Computed values

Q: What does transition-state theory on HSE06-D3(BJ)//r2SCAN+rVV10 give for GaCl3 adsorbed on a full inhibitor layer of (dimethylamino)trimethylsilane (bound by SiMe3(NMe2) + H* → SiC3H9* + C2H7N; 2.5 per nm²) on amorphous HfO2 with 6.7 OH per nm² (1.19 nm² cell, gas at 10 Pa) (remark: not checked against measurements; one patch of a glass that a learned potential made; with estimated vibrations)?
A: The log10 of the equilibrium fractional coverage by the intact molecule, ignoring reactions (250 °C) is 0.0.

Q: What does transition-state theory on optB88-vdW//r2SCAN+rVV10 give for H2 adsorbed on a full inhibitor layer of butylphosphonic acid (bound by BuPO3H2 + OH* → PC4H10O3* + H2O; 3.4 per nm²) on amorphous MoO₃ surface bearing 4.1 OH groups per square nanometer, a model of the native oxide on Mo metal (1.46 nm² surface unit cell, gas-phase pressure of 10 Pa) (remark: r2SCAN+rVV10 missed its lab check on layers' densities and losses; one patch of a glass that a learned potential made; the reference surface relaxed to a lower form)?
A: The log10 of the equilibrium fractional coverage by the intact molecule, ignoring reactions (250 °C) is -7.3.

Q: What does transition-state theory on optB88-vdW//r2SCAN+rVV10 give for MoF6 adsorbed on a full inhibitor layer of acetylacetone (enol) (bound by Hacac → C5H7O2* + ½ H2; 3.3 per nm²) on bare Mo(110) surface (1.54 nm² surface unit cell, gas-phase pressure of 10 Pa) (remark: not checked against measurements; each molecule is taken to wait as the bound ion; the adsorbed precursor is ionized, so this holds only at about one per cell; with estimated vibrations)?
A: The log10 of the equilibrium fractional coverage by the intact molecule, ignoring reactions (400 °C) is -0.5.

Q: What does transition-state theory on optB88-vdW//r2SCAN+rVV10 give for WF6 adsorbed on a full inhibitor layer of butanethiol (bound by BuSH → C4H9S* + ½ H2; 6.1 per nm²), less one molecule per cell, on bare W(110) surface (1.48 nm² surface unit cell, gas-phase pressure of 10 Pa) (remark: not checked against measurements; the inhibitors move aside, over an unknown barrier; the reference layer relaxed to a lower form; with estimated vibrations)?
A: The log10 of the equilibrium fractional coverage by the intact molecule, ignoring reactions (400 °C) is -1.1.

Task: estimate the transition-state theory on optB88-vdW//r2SCAN+rVV10 result for H2O adsorbed on a full inhibitor layer of 1-hexyne (bound by BuCCH → C6H9* + ½ H2; 6.3 per nm²) on bare Ru(0001) (1.57 nm² cell, gas at 10 Pa) (remark: r2SCAN+rVV10 missed its lab check on layers' densities and losses).
Answer: log10 of the equilibrium fractional coverage by the intact molecule, ignoring reactions (250 °C) -7.8

Q: What does transition-state theory on optB88-vdW//r2SCAN+rVV10 give for tricarbonyl(trimethylenemethane)ruthenium adsorbed on a full inhibitor layer of (dimethylamino)trimethylsilane (bound by SiMe3(NMe2) + H* → SiC3H9* + C2H7N; 3.3 per nm²), less one molecule per cell, on Si₀.₅Ge₀.₅(100) surface with each dimer's Si bearing OH and its Ge bearing H, on alternate sides of the dimer row (1.22 nm² surface unit cell, gas-phase pressure of 10 Pa) (remark: not checked against measurements; one random arrangement of the alloy; with estimated vibrations)?
A: The log10 of the equilibrium fractional coverage by the intact molecule, ignoring reactions (250 °C) is -7.3.

Task: estimate the transition-state theory on r2SCAN+rVV10 result for (ethylcyclopentadienyl)(pyrrolyl)ruthenium adsorbed on a full inhibitor layer of butanethiol (bound by BuSH → C4H9S* + ½ H2; 6.1 per nm²), less one molecule per cell, on bare Cu(111) surface (1.48 nm² surface unit cell, gas-phase pressure of 10 Pa) (remark: not checked against measurements; with estimated vibrations).
Answer: log10 of the equilibrium fractional coverage by the intact molecule, ignoring reactions (250 °C) -8.9

Q: What does transition-state theory on HSE06-D3(BJ)//r2SCAN+rVV10 give for bis(ethylcyclopentadienyl)ruthenium adsorbed on a full inhibitor layer of 3-hexyne (bound by hexyne + H* → C6H11*; 2.8 per nm²) on wurtzite CoO(0001) with 5.7 bridging OH per nm² (a model of cobalt's native oxide) (1.40 nm² cell, gas at 10 Pa) (remark: not checked against measurements; with estimated vibrations)?
A: The log10 of the equilibrium fractional coverage by the intact molecule, ignoring reactions (250 °C) is -8.9.

Q: What does transition-state theory on r2SCAN+rVV10 give for tricarbonyl(trimethylenemethane)ruthenium adsorbed on a full inhibitor layer of benzoic acid (bound by PhCOOH → C7H5O2* + ½ H2; 5.6 per nm²), less one molecule per cell, on clean TiN(100) (1.78 nm² surface unit cell, gas-phase pressure of 10 Pa) (remark: not checked against measurements; with estimated vibrations)?
A: The log10 of the equilibrium fractional coverage by the intact molecule, ignoring reactions (250 °C) is -10.4.

Q: What does transition-state theory on rev-vdW-DF2//r2SCAN+rVV10 give for dicobalt hexacarbonyl tert-butylacetylene adsorbed on a full inhibitor layer of (dimethylamino)trimethylsilane (bound by SiMe3(NMe2) + H* → SiC3H9* + C2H7N; 2.8 per nm²) on amorphous SiO₂ with 4.1 OH/nm² (1.45 nm² surface unit cell, gas-phase pressure of 10 Pa) (remark: not checked against measurements; one patch of a glass that a learned potential made; the slab has a lower form; with estimated vibrations)?
A: The log10 of the equilibrium fractional coverage by the intact molecule, ignoring reactions (250 °C) is -10.7.

Task: estimate the transition-state theory on HSE06-D3(BJ)//r2SCAN+rVV10 result for H2 adsorbed on β-Si3N4(0001) with 6.0 OH and 6.0 NH per nm², carrying the product of O-H* + MoCp2H2 → O-MoH(C5H5)2* + H2 (1.50 nm² cell, gas at 10 Pa) (remark: not checked against measurements; the slab has a lower form).
Answer: log10 of the equilibrium fractional coverage by the intact molecule, ignoring reactions (250 °C) -7.3

Q: What does transition-state theory on r2SCAN+rVV10 give for dicarbonyl(cyclopentadienyl)cobalt adsorbed on a full inhibitor layer of butanethiol (bound by BuSH → C4H9S* + ½ H2; 6.1 per nm²) on bare Co(0001) surface (1.47 nm² surface unit cell, gas-phase pressure of 10 Pa) (remark: not checked against measurements; with estimated vibrations)?
A: The log10 of the equilibrium fractional coverage by the intact molecule, ignoring reactions (250 °C) is -10.6.